Calculated properties

| crystal | symmetry | system | method | surface energy γ [J m-2] |
|---|---|---|---|---|
| tetragonal NdAuGa₃ | #107 | (110) face | r²SCAN | 1.1 |